Computed values

We ran LDA on trigonal Al2Ca2Se5 [P-3m1] ((0001)-plane biaxial strain: +1.5%) and found that its wavenumber of the lowest-lying optical phonon at the Brillouin zone centre (negative if imaginary) is 36.99 cm⁻¹.

We ran HSE12s on tetragonal W2P [I4/mcm] and found that its wavenumber of the lowest-lying optical phonon at the Brillouin zone centre (negative if imaginary) is 94.74 cm⁻¹.

When tetragonal CrV7 [I4/mmm] is calculated with PET-OMat-S (machine-learned potential), the wavenumber of the lowest-lying optical phonon at the Brillouin zone centre (negative if imaginary) is 131.4 cm⁻¹.

We ran r2SCAN on triclinic Hg5CdS2Se4 [P1] ((001)-plane biaxial strain: -0.5%) and found that its wavenumber of the lowest-lying optical phonon at the Brillouin zone centre (negative if imaginary) is 18.76 cm⁻¹.

We ran HSE06 on tetragonal LuLaCa2 [P4mm] and found that its wavenumber of the lowest-lying optical phonon at the Brillouin zone centre (negative if imaginary) is 78.36 cm⁻¹.

When hexagonal SnZnSr [P63/mmc] is calculated with PET-OMAD-S (machine-learned potential), the wavenumber of the lowest-lying optical phonon at the Brillouin zone centre (negative if imaginary) is 45.04 cm⁻¹.

When C15 HfV2 [Fd-3m] is calculated with r2SCAN, the wavenumber of the lowest-lying optical phonon at the Brillouin zone centre (negative if imaginary) is -145.2 cm⁻¹.

We ran LDA on tetragonal ordered Rb0.5Li0.5Cl [P4/nmm] and found that its wavenumber of the lowest-lying optical phonon at the Brillouin zone centre (negative if imaginary) is 40.66 cm⁻¹.